Calculated properties

[r2SCAN] amorphous InGaZnO4 of low density (5.53 g/cm³), metal with the most spin at an O vacancy holding one H (charge 0; with one electron trapped on metals) (remark: not checked against measurements; a learned potential made the glass; this method's Ga and In couplings were 30 to 70% too small in two measured radicals; the isotropic part lacks core polarization; such forms are almost never the stable ones; most sites may ionize in a larger cell): isotropic ¹¹⁵In hyperfine coupling (mean over 15 sites where that is In) = 4562 MHz, ¹¹⁵In contact hyperfine constant (min over sites where that atom is In, N = 15) = 2484 MHz, maximum isotropic ¹¹⁵In hyperfine coupling constant among 15 sites where that atom is In = 8593 MHz, scatter (1σ) of the isotropic ¹¹⁵In hyperfine coupling (over 15 sites where that is In) = 1613 MHz, isotropic ¹¹⁵In hyperfine coupling (mean over the 5 sites where it's bonded to 3 O) = 6022 MHz, isotropic ¹¹⁵In hyperfine coupling (mean over the 6 sites where it's bonded to 4 O) = 4101 MHz